NaRbSiF6 [P4_2/mmc, no. 131]
functional: DD-r2SCANH with spin-orbit coupling
DD-r2SCANH minimum direct gap minus fundamental gap: 0.02 eV

NiFe2O4 [P-1]
functional: r2SCAN+U
average volume per atom: 10 Å^3/atom

CdBiAgO4 [P2/m, no. 10], no spin
functional: r2SCAN+rVV10
density: 7.48 g/cc
cohesive energy: 3.47 eV/atom
DOS(EF): 0.091 per eV per atom

rhombohedral bismuth iron oxide
functional: r2SCAN linear response, mean field
molecular-field Néel point from a linear-response calculation: 902 K

CaLu2ZrN4 [Fmm2]
functional: HSE06 hybrid DFT
theoretical minimum vertical gap between the valence and conduction bands: 1.55 eV

LiRaIr [P63/mmc]
functional: r2SCAN meta-GGA
average volume per atom: 25 Å^3/atom

Ir2Gd2Na3O8 [P2, no. 3]
functional: r2SCAN meta-GGA
heat of formation: -2.0 eV/atom

MnBe2P2 [Ibam]
functional: r2SCAN+rVV10
magnetic moment per atom: 0.0 μ_B/atom

Ti2F7 [I4/mmm, no. 139]
functional: r2SCAN+U
heat of formation: -3.6 eV/atom

Li2Ca5Ag [I4/mcm]
functional: DFT (PBE)
average volume per atom: 32 Å^3/atom

SrHf(BO3)2 [P21/m]
functional: r2SCAN meta-GGA
heat of formation: -3.1 eV/atom

K3Ta3O12B2 [P-62m, no. 189]
functional: HSE06 hybrid DFT
theoretical band-gap energy: 4.2 eV
experiment: band gap = 4.0 eV (powder, polymerisable complex gel synthesis)

D03 SnNi3, double counting: fixed, kelvin: 600
functional: PBEsol+DMFT at 600 K with a fixed double counting
magnetic-ion character at the poorer band edge in DMFT, set to 0 if gapless or if a wide band determines the gap: 0.0 %

plutonium monocarbide [I4/mmm, no. 139]
functional: r2SCAN meta-GGA
maximum on-site magnetic moment: 3.86 Bohr magnetons
magnetization: 1.52 T
Fermi-level spin polarization magnitude: 73 %
magnetic energy difference ΔE = E_other − EFM (lowest-energy other order): 40 meV per magnetic atom
experiment: PuC (NaCl type, Fm-3m): ordered moment = 0.8 μB (for Pu)

Ti2Mg2C [P-3m1, no. 164]
functional: r2SCAN meta-GGA
modulus of elasticity in shear: 52 GPa
modulus of elasticity: 129 GPa

GaPdZrLi [F-43m, no. 216]
functional: HSE06 hybrid DFT
theoretical minimum vertical gap between the valence and conduction bands: 1.64 eV
density: 7.31 g/cc